First-principles data

formula & symmetry & case & functional & atomic volume [A^3/atom] \\
\hline
Pb3SiS8 & R-3m & +0.8% (0001) biaxial strain & DFT (LDA) & 23.5 \\